[harmonic transition-state theory on r²SCAN+rVV10//rev-vdW-DF2] reaction Ni(CH2CHCH2)(Cp)* → Ni(Cp)* + CH2CHCH2* on Ni/Si-terminated NiSi(111) precovered with 3.5 CH3 per nm², slab area 1.16 × 10⁻¹⁴ cm² per cell (remark: the same calculation in rev-vdW-DF2 missed its lab check on clean surfaces' barriers; the layer rearranges into a higher form than its reference, and a lower one may exist; DFT didn't follow the whole path; may be too fast, as any rise to the separated fragments isn't counted): base-10 logarithm of the forward reaction rate constant in s⁻¹ at 200 °C = 7.7, base-10 logarithm of the forward reaction rate constant in s⁻¹ at 300 °C = 8.7, base-10 logarithm of the forward reaction rate constant in s⁻¹ at 400 °C = 9.4, log10 of the probability of reaction per impinging gas molecule at 300 °C, provided the layer does not block it = -0.1
[harmonic transition-state theory on rev-vdW-DF2] the reaction N2H4* → NH2NH* + H* on Ir(111) precovered with 1.9 acac per nm², 1.61 nm² cell, acac: acetylacetonate (remark: this method missed its lab check on clean surfaces' barriers): base-10 logarithm of the forward reaction rate constant in s⁻¹ at 200 °C = 6.7, base-10 logarithm of the forward reaction rate constant in s⁻¹ at 300 °C = 7.6, base-10 logarithm of the forward reaction rate constant in s⁻¹ at 400 °C = 8.2, base-10 logarithm of the per-site reverse rate constant in s⁻¹ at 300 °C and unit coverages = 6.9
[harmonic transition-state theory on rev-vdW-DF2] reaction MoH2Cp2* → MoH2(cyclo[CCHCHCHCH])(Cp)* + H* on Mo(321) precovered with 10.8 O per nm², slab area 1.67 × 10⁻¹⁴ cm² per cell (remark: this method missed its lab check on clean surfaces' barriers; an adsorbate's ring lies on the surface, and has nearly left its metal; an adsorbed state may be short-lived; it may split as it lands; the barrier may be too low, as DFT didn't follow the whole path; the path may rise further; only an estimate, as no saddle converged; may be too fast, as any rise to the separated fragments isn't counted): base-10 logarithm of the forward reaction rate constant in s⁻¹ at 200 °C = 8.4, base-10 logarithm of the forward reaction rate constant in s⁻¹ at 300 °C = 9.2, base-10 logarithm of the forward reaction rate constant in s⁻¹ at 400 °C = 9.7
[harmonic transition-state theory on rev-vdW-DF2] the reaction WO2* → WO* + O* on Si-terminated tetragonal WSi2(112) precovered with 16.9 Si per nm², 1.24 nm² cell (remark: this method missed its lab check on clean surfaces' barriers; the surface itself rearranges; an adsorbed state may be short-lived; the layer has a lower arrangement that the search missed): base-10 logarithm of the forward reaction rate constant in s⁻¹ at 200 °C = 12.5, base-10 logarithm of the forward reaction rate constant in s⁻¹ at 300 °C = 12.5, base-10 logarithm of the forward reaction rate constant in s⁻¹ at 400 °C = 12.5
[harmonic transition-state theory on optB88-vdW//rev-vdW-DF2] the reaction BH2OC(CH3)(CHC(CH3)(O))* → acac* + BH2* on Ni(111), acac: acetylacetonate (remark: the same calculation in rev-vdW-DF2 missed its lab check on barriers; a lower, chelated state may have been missed): base-10 logarithm of the forward reaction rate constant in s⁻¹ at 200 °C = 5.2, base-10 logarithm of the forward reaction rate constant in s⁻¹ at 300 °C = 6.6, base-10 logarithm of the forward reaction rate constant in s⁻¹ at 400 °C = 7.7
[harmonic transition-state theory on r²SCAN+rVV10//rev-vdW-DF2] elementary step AlCl2* + NiCl2* → AlCl3* + NiCl* on Al-terminated NiAl(100) (remark: the same calculation in rev-vdW-DF2 missed its lab check on barriers; the saddle has no imaginary mode on a rigid slab; the saddle is only one stage's, and another may be higher; DFT didn't follow the whole path): log10(k_f/s⁻¹) at 200 °C, per site at unit coverages = 9.9, log10(k_f/s⁻¹) at 300 °C, per site at unit coverages = 10.4, log10(k_f/s⁻¹) at 400 °C, per site at unit coverages = 10.7, base-10 logarithm of the per-site reverse rate constant in s⁻¹ at 300 °C and unit coverages = 9.7
[harmonic transition-state theory on rev-vdW-DF2] surface reaction (CH3)2NNH2* → N(CH3)2* + NH2* on Rh(111) precovered with 1.9 (Cp)/nm², slab area 1.57 × 10⁻¹⁴ cm² per cell (remark: this method missed its lab check on clean surfaces' barriers; may be too fast, as any rise to the separated fragments isn't counted): base-10 logarithm of the forward reaction rate constant in s⁻¹ at 200 °C = 10.1, base-10 logarithm of the forward reaction rate constant in s⁻¹ at 300 °C = 10.5, base-10 logarithm of the forward reaction rate constant in s⁻¹ at 400 °C = 10.9
[harmonic transition-state theory on RPBE//rev-vdW-DF2] the reaction Ti(N(CH3)2)2Cl2* → Ti(N(CH3)2)Cl2* + N(CH3)2* on Si-terminated C54-TiSi2(111) precovered with 8.8 Cl per nm², 1.36 nm² cell (remark: the surface itself rearranges; the layer rearranges into a lower form than its reference; counts from the reactant's rearranged layer; the top may be too high, as its layer is in a higher form than the reactant's; the search may have missed a lower arrangement of the layer; may include a further rebuilding of the surface; DFT didn't follow the whole path; may be too fast, as any rise to the separated fragments isn't counted; the reactant is unbound in this method, so this means little): base-10 logarithm of the forward reaction rate constant in s⁻¹ at 200 °C = -61.7, base-10 logarithm of the forward reaction rate constant in s⁻¹ at 300 °C = -49.5, base-10 logarithm of the forward reaction rate constant in s⁻¹ at 400 °C = -41.0